First-principles data

Crystal & Space group & Theory & Compression modulus [GPa] \\
\hline
TiGaSi & Cmcm, #63 & PET-OMAD-S (machine-learned potential) & 119 \\
LiSrP & P4/nmm & DFT (PBEsol) & 47 \\
CaHfSb & P4/nmm & DFT (PBEsol) & 67 \\
HfV$_2$C$_2$ & R-3m, #166 & HSE06 hybrid DFT & 241 \\
TaIr$_2$Ni & P4/mmm, #123 & HSE06 hybrid DFT & 315 \\
ordered Mg$_{0.25}$Cd$_{0.25}$Zn$_{0.5}$S & Amm2, #38 & MACE-MPA-0 (machine-learned potential) & 62 \\
Ta$_2$WN$_3$ & Amm2, #38 & DFT (PBEsol) & 377 \\
ordered HfS$_{0.5}$Se$_{1.5}$ & P-3m1, #164 & rVV10 & 36 \\
Ag2Se & P212121 & r2SCAN meta-GGA & 65 \\
Ta$_2$FeCoCu$_4$ & Cmmm, #65 & PET-OMat-S (machine-learned potential) & 188 \\
ordered Ba$_{0.5}$Sr$_{0.5}$SnSe$_2$ & P2/m, #10 & PET-OMat-S (machine-learned potential) & 44 \\
NaCd$_2$InSe$_4$ & I-42m, #121 & DFT (PBEsol) & 41 \\
ordered In$_{0.5}$Al$_{0.5}$P$_{0.5}$As$_{0.5}$ & P3m1, #156 & PET-OMAD-S (machine-learned potential) & 65 \\
Sc$_6$InYN$_8$ & R3m, #160 & PET-OMat-S+D3(BJ) (machine-learned potential) & 194 \\
BaAu2P4 & I4/mmm & DFT (PBEsol) & 86 \\
NbSiC$_2$ & P6$_3$mc, #186 & DFT (PBEsol) & 201 \\
Mg$_2$WRh$_3$ & P4/mmm, #123 & MACE-MPA-0 (machine-learned potential) & 141 \\
MgSnPAs & Cc & DFT (PBEsol) & 55 \\
Sc$_3$CoNiZn & I4/mmm, #139 & DFT (PBEsol) & 107 \\
ordered BaRu$_2$GeAs$_{0.5}$P$_{0.5}$ & Amm2, #38 & HSE06 hybrid DFT & 74 \\
Ir2NiAgAl4 & Cmmm & MACE-MPA-0 (machine-learned potential) & 168 \\
In2GaPSb2 & P3m1 & DFT (PBEsol) & 51 \\
NbZrTa2Ge2 & I4mm & DFT (PBEsol) & 175 \\
YCu$_2$Al$_3$ & P6/mmm, #191 & HSE06 hybrid DFT & 101 \\